First-principles data

Sc4Cu3Ag [Im-3m] by DFT (r2SCAN) → calculated bandgap energy 0.00 eV
BaCd2AgZn [Fmm2] by DFT (r2SCAN) → calculated bandgap energy 0.00 eV